First-principles data

HSE06-D3(BJ)//r²SCAN+rVV10 gives methoxo(methyl)bis(methylcyclopentadienyl)hafnium adsorbed on amorphous Al2O3 with 7.2 OH per nm² (2.22 nm² cell) (remark: not checked against measurements; includes a rearrangement of the surface; one patch of a glass that a learned potential made; the slab has a lower form) a molecular adsorption energy (negative if bound) of -1.51 eV. optB88-vdW//r²SCAN+rVV10 predicts that the reaction Hf(NO3)4 → HfN4O12* (with its ring open) at a full inhibitor layer of butanethiol (bound by BuSH → C4H9S* + ½ H2; 6.1 per nm²), less one molecule per cell, on bare Cu(111) slab (1.48 nm² cell) (remark: not checked against measurements; from a constrained structure, not a true saddle; the inhibitors move aside, over an unknown barrier; the top may be a constrained point on the way into the layer) has a transition-state energy (relative to the separated reactants) of 1.04 eV. PBEsol at r²SCAN's lattice gives a Ca_Zr-H_i pair in monoclinic zirconium(IV) oxide (charge -1, C1 symmetry) a bond length H-O (at the defect) of 1.017 Å and a distance H···O (to the nearest acceptor that the defect's H faces) of 1.666 Å. scalar-relativistic Hartree-Fock gives an isolated pair of neutral Ca and In atoms (lowest electronic state found, classical scattering by the repulsive part of the potential, by centre-of-mass energy) (remark: not checked against measurements) a momentum-transfer cross section (at 100 eV) of 4.68 Å², a momentum-transfer cross section (at 300 eV) of 2.70 Å², a momentum-transfer cross section (at 1000 eV) of 1.41 Å² and a momentum-transfer cross section (at 3000 eV) of 0.702 Å². DD-PBE0 on HSE06 geometries gives the V_O defect in zircon-type hafnium(IV) silicate (charge -3, spin 1/2, about Cs symmetry, nucleus: O with 1 Si at 1.77 Å and 2 Hf at 2.09 to 2.20 Å, 3.76 Å from the atom with the most spin) (remark: the state is in doubt) an isotropic ¹⁷O hyperfine coupling a of 2.00 MHz, an axial ¹⁷O hyperfine coupling b (A∥ = a + 2b) of -1.62 MHz, a quadrupole coupling eQVzz/h of ¹⁷O of -2.97 MHz and a net spin on the atom (in its Voronoi cell) of 0.016 electrons. r2SCAN meta-GGA predicts that an O atom (bonded to 2 In and 1 Ga; 2.88 Å from the defect) at interstitial H (charge -1; as a hydroxyl; nearest metals In at 2.6 Å, In at 2.6 Å, In at 3.2 Å, Ga at 3.2 Å and In at 3.3 Å) in amorphous In-Ga mixed oxide with a molar In-to-Ga ratio of 3:1 (remark: such values missed their lab check; a learned potential made the glass; it may ionize in a larger cell; metals trap two of the electrons, and in HSE06 such forms are almost never as stable as charge +1) has a quadrupole coupling C_Q of ¹⁷O of 4.56 MHz and a field-gradient asymmetry η of 0.59. LAK on r²SCAN geometries gives a Ga atom (bonded to 4 O; 3.60 Å from the defect) at an O vacancy (charge +2; the missing O was bonded to 2 Ga and 1 Zn; nearest metals Ga at 2.0 Å, Zn at 2.4 Å, Ga at 2.9 Å, Ga at 3.0 Å and Ga at 3.1 Å) in amorphous Ga-Zn mixed oxide with a molar Ga-to-Zn ratio of 5:1 (remark: such values missed their lab check; a learned potential made the glass; includes a lasting rearrangement of the glass) a quadrupole coupling C_Q of ⁷¹Ga of 16.3 MHz. DD-r²SCAN predicts that the Os_Hf defect in monoclinic hafnium(IV) oxide (net spin 1 μB at charge +3 and 2 μB at charge +2) (remark: such values missed their lab check) has an emission width at 0 K (electron capture at charge +3) of 0.51 eV.